{"formula": "ZnSnWO6", "sg": "P-31c", "xc": "HSE06 hybrid DFT", "high-frequency dielectric constant": 4.79, "n": 2.19, "optical anisotropy Δn": 0.082, "reflectance in the transparent region below the gap": 0.139, "high-frequency polarizability α_∞ [Å³ per formula unit]": 13.4}